Calculations on the reaction In* + 3 F* + 2 CO(g) → In vacancy + InF3(CO)2(g) at a top In atom (originally bonded to 6 F) on InF3 (01-12) (1.17 nm² surface cell) with ωB97M-V//r²SCAN+rVV10 (remark: not checked against measurements) yield a ΔE_rxn per atom removed (overall reaction) of 4.00 eV.
Calculations on the etch reaction ZnF2(s) + H2(g) → ZnHF(g) + HF(g) of bulk ZnF2 in P42/mnm with r²SCAN+rVV10 yield a ΔE_rxn per atom removed (overall reaction) of 3.10 eV.
Calculations on the reaction Hf* + 4 Cl* + 2 Hacac(g) → Hf vacancy + HfCl2(acac)2(g) + 2 HCl(g) at a top Hf atom (originally bonded to 4 O and 3 Cl) on chlorinated monoclinic HfO2(-111), with 9.2 Cl per nm² (1.31 nm² cell) with HSE06-D3(BJ)//r²SCAN+rVV10 (remark: r2SCAN+rVV10 missed its lab check on which materials etch; includes the strain of a crowded layer; may include a rearrangement of the surface) yield a ΔE_rxn per atom removed (overall reaction) of 1.03 eV.
Calculations on the reaction Al* + 3 F* + pyridine(g) → Al vacancy + AlF3(py)(g) (py = pyridine) at a top Al atom (originally bonded to 5 F) on 5-fold site of α-AlF3(01-12) (1.92 nm² surface cell) with RPBE//r²SCAN+rVV10 (remark: not checked against measurements) yield a ΔE_rxn per atom removed (overall reaction) of 1.70 eV.
Calculations on the reaction Al* + 3 F* + 2 H(Me2amd)(g) → Al vacancy + AlF(Me2amd)2(g) + 2 HF(g) (Me2amd = N,N'-dimethylacetamidinate) at a top Al atom (originally bonded to 3 F and 3 O) on α-Al2O3(0001) slab with a fluorinated surface holding 10.2 F per nm² (after surface restructuring, in a cell of 1.37 nm²) with HSE06-D3(BJ)//r²SCAN+rVV10 (remark: r2SCAN+rVV10 missed its lab check on which materials etch; the starting site has a lower form; the surface has many rebuilt forms, and lower ones may exist) yield a ΔE_rxn per atom removed (overall reaction) of 4.60 eV.
With HSE06-D3(BJ)//r²SCAN+rVV10, we obtain for the etch reaction MgF2(s) + CH4(g) → MgF(CH3)(g) + HF(g) of crystalline MgF2 in P42/mnm (remark: only r2SCAN+rVV10 has a lab check's verdict) a ΔE_rxn per atom removed (overall reaction) of 6.15 eV.
With rev-vdW-DF2//r²SCAN+rVV10, we obtain for the reaction Ti* + 4 F* + Hacac(g) → Ti vacancy + TiF3(acac)(g) + HF(g) at a top Ti atom (originally bonded to 4 O and 2 F) on fluorinated anatase TiO2(101), with 10.3 F per nm² (1.16 nm² surface cell) (remark: r2SCAN+rVV10 missed its lab check on which materials etch) a ΔE_rxn per atom removed (overall reaction) of 2.95 eV.
With ωB97M-V//r²SCAN+rVV10, we obtain for the etch reaction ZnCl2(s) + 2 THF(g) → ZnCl2(THF)2(g) of crystalline ZnCl2 in Pna21 (remark: only r2SCAN+rVV10 has a lab check's verdict) a ΔE_rxn per atom removed (overall reaction) of -0.10 eV.
Calculations on the reaction Zr* + 4 F* + 2 HNMe2(g) → Zr vacancy + ZrF2(NMe2)2(g) + 2 HF(g) at a top Zr atom (originally bonded to already come out onto the surface, 6.4 Å from its site, and has 6 F) on surface-fluorinated monoclinic ZrO2(-111) (F coverage: 18.0 atoms/nm²) (after surface restructuring, in a cell of 1.33 nm²) with HSE06-D3(BJ)//r²SCAN+rVV10 (remark: r2SCAN+rVV10 missed its lab check on which materials etch; the surface has many rebuilt forms, and lower ones may exist; the surface is metastable, as it has a lower form) yield a ΔE_rxn per atom removed (overall reaction) of 4.65 eV.
Calculations on the reaction Zr* + 4 F* + CH3CN(g) → Zr vacancy + ZrF4(CH3CN)(g) at a top Zr atom (originally bonded to 6 F) on (100) crystal plane of beta-phase ZrF4, as a surface (1.54 nm² surface cell) with HSE06-D3(BJ)//r²SCAN+rVV10 (remark: not checked against measurements) yield a ΔE_rxn per atom removed (overall reaction) of 2.35 eV.
With rev-vdW-DF2//r²SCAN+rVV10, we obtain for the reaction La* + 3 Cl* + CO(g) → La vacancy + LaCl3(CO)(g) at a top La atom (originally bonded to 8 Cl) on LaCl3(10-10) (1.96 nm² cell) (remark: not checked against measurements) a ΔE_rxn per atom removed (overall reaction) of 4.01 eV.
With r²SCAN+rVV10, we obtain for the reaction Cd* + 2 F* + Al(CH3)3(g) → Cd vacancy + CdF(CH3)(g) + AlF(CH3)2(g) at a top Cd atom (originally bonded to 7 F) on CdF2 (111) (1.50 nm² surface cell) (remark: this method missed its lab check on which materials etch) a ΔE_rxn per atom removed (overall reaction) of 3.08 eV.
With rev-vdW-DF2//r²SCAN+rVV10, we obtain for the reaction Al* + 3 F* + HCOOH(g) → Al vacancy + AlF2(HCOO)(g) + HF(g) at a top Al atom (originally bonded to 4 F and 2 O) on amorphous AlOF (a-AlOF) (after surface restructuring, in a cell of 1.39 nm²) (remark: r2SCAN+rVV10 missed its lab check on which materials etch; one site of one small amorphous model) a ΔE_rxn per atom removed (overall reaction) of 4.41 eV.
Calculations on the etch reaction LaF3(s) + 3 CH4(g) → La(CH3)3(g) + 3 HF(g) of crystalline LaF3 in P-3c1 with ωB97M-V//r²SCAN+rVV10 (remark: only r2SCAN+rVV10 has a lab check's verdict) yield a ΔE_rxn per atom removed (overall reaction) of 13.24 eV.
With ωB97M-V//r²SCAN+rVV10, we obtain for the etch reaction SrF2(s) + Hacnac(g) → SrF(acnac)(g) + HF(g) (acnac = 4-iminopent-2-en-2-olate) of bulk SrF2 in Fm-3m (remark: only r2SCAN+rVV10 has a lab check's verdict) a ΔE_rxn per atom removed (overall reaction) of 4.52 eV.
Calculations on the reaction Hf* + 4 F* + 2 Hacac(g) → Hf vacancy + HfF2(acac)2(g) + 2 HF(g) at a top Hf atom (originally bonded to 6 F) on amorphous HfF4 (1.39 nm² cell) with ωB97M-V//r²SCAN+rVV10 (remark: r2SCAN+rVV10 missed its lab check on which materials etch; one site of one small amorphous model) yield a ΔE_rxn per atom removed (overall reaction) of 2.30 eV.
With ωB97M-V//r²SCAN+rVV10, we obtain for the etch reaction 1/2 Y2O3(s) + 3 HCl(g) + NH3(g) → YCl3(NH3)(g) + 1.5 H2O(g) of crystalline Y2O3 in Ia-3 (remark: only r2SCAN+rVV10 has a lab check's verdict) a ΔE_rxn per atom removed (overall reaction) of -0.21 eV.
With HSE06-D3(BJ)//r²SCAN+rVV10, we obtain for the reaction Hf* + 4 F* + 4 C2H6(g) → Hf vacancy + Hf(C2H5)4(g) + 4 HF(g) at a top Hf atom (originally bonded to 6 F) on HfF4 (100) (1.52 nm² surface cell) (remark: r2SCAN+rVV10 missed its lab check on which materials etch) a ΔE_rxn per atom removed (overall reaction) of 12.91 eV.
Calculations on the etch reaction CoCl2(s) + 2 HCOOH(g) → Co(HCOO)2(g) + 2 HCl(g) of bulk CoCl2 in R-3m with r²SCAN+rVV10 yield a ΔE_rxn per atom removed (overall reaction) of 2.67 eV.
Calculations on the reaction Sn* + 4 F* + CH3OH(g) → Sn vacancy + SnF3(OCH3)(g) + HF(g) at a top Sn atom (originally bonded to 6 F) on SnF4 (001) (1.65 nm² surface cell) with r²SCAN+rVV10 (remark: this method missed its lab check on which materials etch) yield a ΔE_rxn per atom removed (overall reaction) of 4.78 eV.
With RPBE//r²SCAN+rVV10, we obtain for the reaction Rh* + 2 Hacac(g) → Rh(acac)2(g) + H2(g) at the added Rh atom (originally bonded to 3 Rh) on Rh(111) with an adatom (1.55 nm² cell) (remark: not checked against measurements; its electronic state is in doubt; r2SCAN+rVV10's magnetism here may be an artefact) a ΔE_rxn per atom removed (overall reaction) of 0.57 eV.
Calculations on the reaction Y* + 3 F* + 3 Al(CH3)3(g) → Y vacancy + Y(CH3)3(g) + 3 AlF(CH3)2(g) at a top Y atom (originally bonded to 8 F) on YF3 (010) (1.66 nm² surface cell) with HSE06-D3(BJ)//r²SCAN+rVV10 (remark: r2SCAN+rVV10 missed its lab check on which materials etch) yield a ΔE_rxn per atom removed (overall reaction) of 7.82 eV.
Calculations on the reaction Ir* + 2 Hhfac(g) → Ir(hfac)2(g) + H2(g) at the added Ir atom (originally bonded to 3 Ir) on Ir(111) with one atom added on the surface (1.59 nm² surface cell) with RPBE//r²SCAN+rVV10 (remark: not checked against measurements; its electronic state is in doubt) yield a ΔE_rxn per atom removed (overall reaction) of 0.64 eV.
Calculations on the reaction Sc* + 3 F* + H(Me2amd)(g) → Sc vacancy + ScF2(Me2amd)(g) + HF(g) (Me2amd = N,N'-dimethylacetamidinate) at a top Sc atom (originally bonded to 5 F) on fivefold-coordinated site on ScF3(100) (1.62 nm² surface cell) with RPBE//r²SCAN+rVV10 (remark: r2SCAN+rVV10 missed its lab check on which materials etch; the vacancy's form may be peculiar to r2SCAN+rVV10) yield a ΔE_rxn per atom removed (overall reaction) of 4.73 eV.
With ωB97M-V//r²SCAN+rVV10, we obtain for the reaction Zn* + 2 F* + Htfac(g) → Zn vacancy + ZnF(tfac)(g) + HF(g) (tfac = trifluoroacetylacetonate) at a top Zn atom (originally bonded to 4 F and 1 O) on fluorinated wurtzite ZnO (10-10) surface with an F coverage of 11.9 nm⁻² (1.34 nm² surface cell) (remark: r2SCAN+rVV10 missed its lab check on which materials etch; the surface is metastable, as it has a lower form) a ΔE_rxn per atom removed (overall reaction) of 2.14 eV.
With ωB97M-V//r²SCAN+rVV10, we obtain for the etch reaction BaF2(s) + 2 PEt3(g) → BaF2(PEt3)2(g) of crystalline BaF2 in Fm-3m (remark: only r2SCAN+rVV10 has a lab check's verdict) a ΔE_rxn per atom removed (overall reaction) of 2.83 eV.
Calculations on the reaction In* + 3 F* + 3 CH3OH(g) → In vacancy + In(OCH3)3(g) + 3 HF(g) at a top In atom (originally bonded to 3 O and 3 F) on fluorinated bixbyite In2O3(111), with 3.4 F per nm² (1.78 nm² cell) with rev-vdW-DF2//r²SCAN+rVV10 (remark: r2SCAN+rVV10 missed its lab check on which materials etch) yield a ΔE_rxn per atom removed (overall reaction) of 6.47 eV.
Calculations on the etch reaction Co(s) + CH3COOH(g) → Co(CH3COO)(g) + 0.5 H2(g) of Co bulk crystal in P63/mmc with rev-vdW-DF2//r²SCAN+rVV10 (remark: only r2SCAN+rVV10 has a lab check's verdict; its electronic state is in doubt) yield a ΔE_rxn per atom removed (overall reaction) of 3.90 eV.
Calculations on the reaction Mg* + 2 Cl* + 2 PEt3(g) → Mg vacancy + MgCl2(PEt3)2(g) at a top Mg atom (originally bonded to 5 Cl) on MgCl2 (10-14) (1.56 nm² surface cell) with ωB97M-V//r²SCAN+rVV10 (remark: not checked against measurements) yield a ΔE_rxn per atom removed (overall reaction) of 1.12 eV.
Calculations on the reaction Ga* + 3 F* + 2 Al(CH3)3(g) → Ga vacancy + GaF(CH3)2(g) + 2 AlF(CH3)2(g) at a top Ga atom (originally bonded to 5 F) on GaF3(01-12) at its fivefold site (2.01 nm² cell) with ωB97M-V//r²SCAN+rVV10 (remark: r2SCAN+rVV10 missed its lab check on which materials etch) yield a ΔE_rxn per atom removed (overall reaction) of 1.80 eV.
With RPBE//r²SCAN+rVV10, we obtain for the reaction Ni* + 2 Hacnac(g) → Ni vacancy holding 2 H + Ni(acnac)2(g) (acnac = 4-iminopent-2-en-2-olate) at a top Ni atom (originally bonded to 5 O) on bare NiO(100) (1.38 nm² cell) (remark: r2SCAN+rVV10 missed its lab check on which materials etch) a ΔE_rxn per atom removed (overall reaction) of -0.66 eV.